{"compound": "InGaZnO4 (amorphous, quench rate = 270 K/ps)", "system": "In atom (with a share of the trapped electrons; neighbours O at 2.11, 2.18 and 2.23 Å; nearest metal In at 2.80 Å; 3.6 Å from the defect) at interstitial H (charge -1; as a hydroxyl; nearest metals Ga at 2.3 Å, Ga at 2.8 Å, In at 3.3 Å, In at 3.3 Å and In at 3.6 Å)", "method": "r2SCAN ΔSCF", "remark": "not checked against measurements; a learned potential made the glass; metals trap two of the electrons, and in HSE06 such forms are almost never as stable as charge +1; without the cell's charged background, about 0.2 eV higher per unit of positive charge", "core-level In 3d binding-energy shift (relative to its element's mean in the defect-free film) [eV]": -0.57}